Computed values

compound; symmetry; functional; avg. distance from Rh to its 14 NNs [Å]; avg. distance from Ir to its 14 NNs [Å]
monoclinic Al8 Ir1 Pt4 Rh1; P2/m; r²SCAN; 2.770; 2.772